Computed values

Crystal, Case, Functional, Remark, "Log10 of the rate constant in cm³ molecule⁻¹ s⁻¹ (100 °C, high-pressure limit)", "Log10 of the rate constant in cm³ molecule⁻¹ s⁻¹ (200 °C, high-pressure limit)", "Log10 of the rate constant in cm³ molecule⁻¹ s⁻¹ (300 °C, high-pressure limit)", "Log10 of the rate constant in cm³ molecule⁻¹ s⁻¹ (400 °C, high-pressure limit)"
protolytic elimination of HF from WF6 + HCl to form WClF5 in the gas phase, -, transition-state theory with Eckart tunneling on PBE0-D3(BJ)//ωB97X-D3(BJ), "the same calculation in ωB97M-V missed its lab check on rates; part of the path wasn't followed, so the barrier may be higher", -26.9, -23.9, -21.9, -20.5
gas-phase reaction WF6 + SiH3NHSiH3 → W(N(SiH3)2)F5 + HF, second reactant: a molecular model of an imide bridge; surface modeled: silicon nitride, transition-state theory with Eckart tunneling on PBE0-D3(BJ)//ωB97X-D3(BJ), not checked against measurements, -30.7, -27.5, -25.3, -23.8